GGA-PBEsol predicts that KTl3Br4 (space group No. 221) has an average volume per atom of 35.3 Å3/atom.
PET-OMat-S (machine-learned potential) gives AlBP2 (space group No. 31) (+2.25% strain applied along the [100] axis) an average κ_L at 300 K of 49.52 W/mK and a direction-averaged lattice contribution to the thermal conductivity at 300 K with every element isotopically pure of 50.08 W/mK.
G0W0+BSE predicts that K2NiF4-type barium orthostannate has a refractive index at 589 nm including excitonic effects of 2.092.
vdW-DF-cx gives Y2AgAuS4 (space group No. 6) an effective mass of electrons of 0.30 m_0.
BLYP predicts that Ag6CuNiIn4 (space group No. 8) (remark: doubtful: it includes the strain energy of another functional's geometry) has an energy relative to the composition-weighted average of Ag3CuIn2 and Ag3NiIn2 in their Amm2 forms of 0.049 meV/atom.
r²SCAN gives MgAu2AgAl2 (space group P-3m1) a formation energy from the elements of -0.38 eV per atom.
PBEsol+DMFT predicts that CoZrF6 (space group R-3) (at 3 GPa) has a maximum long-time d-shell magnetic moment in the paramagnetic phase of 2.919 μ_B and a largest instantaneous d-shell magnetic moment of 2.933 μ_B.
r2SCAN+rVV10 gives WF3 (tungsten trifluoride) (space group No. 12) (+0.8% isotropic strain within the (001) plane) a distance from tungsten to the furthest atom in its first coordination sphere of 2.059 angstrom and a perpendicular strain ε_⊥ along the (001) normal of -0.438 %.